crystal & space group & functional & remark & top optical phonon [cm⁻¹] \\
\hline
Pb2CdS3 & P-3m1 & LDA & without LO-TO splitting & 252 \\